{"compound": "orthorhombic HfGeO₄", "space_group": "Cmmm, #65", "system": "-3.6% (100) biaxial strain", "method": "r2SCANh", "calculated energy gap [eV]": 3.34}
{"compound": "monoclinic Cu₂ZnSnS₄", "space_group": "C2, #5", "method": "DFT (r2SCAN)", "density [g cm⁻³]": 4.603, "average nearest-neighbour interatomic distance [Å]": 2.322, "experimental value": "Cu2ZnSnS4 (kesterite, I-4): density 4.564 g/cm³ (300 K, X-ray)"}
{"compound": "Ag7Au", "space_group": "C2/m", "method": "vdW-DF3-opt2", "calculated energy gap [eV]": 0.00}
{"compound": "monoclinic In₃Al₃S₂Te₄", "space_group": "Cm, #8", "method": "MACE-MPA-0+D3(BJ) (machine-learned potential)", "lowest ω_opt(Γ) (< 0 if imaginary) [cm^-1]": 33.34}
{"compound": "rhombohedral Fr₂Pt₂Br₃Cl₃", "space_group": "R3̄m, #166", "method": "PET-MAD-S 1.6 (machine-learned potential)", "C44 [GPa]": 27.59, "isotropic Poisson ratio (VRH)": 0.303, "polycrystalline P-wave velocity [km/s]": 3.517, "transverse elastic wave velocity in the polycrystal [km/s]": 1.870, "Debye temperature derived from elastic moduli [K]": 205.0}
{"compound": "Sr2PdLiAs2", "space_group": "P-6m2", "method": "DFT-LDA", "density of electronic states g(E) within roughly 0.2 eV on either side of the Fermi level [states/eV per atom]": 0.555}
{"compound": "tetragonal Pt₅GeP", "space_group": "P4/mmm, #123", "method": "MACE-MPA-0 (machine-learned potential)", "lowest ω_opt(Γ) (< 0 if imaginary) [cm^-1]": 45.97}
{"compound": "monoclinic ordered Sn₀.₅Ge₀.₅Pb₂", "space_group": "Cm, #8", "system": "P = 4 GPa", "method": "r2SCAN+D3(BJ)", "density of electronic states g(E) within roughly 0.2 eV on either side of the Fermi level [states/eV per atom]": 0.160}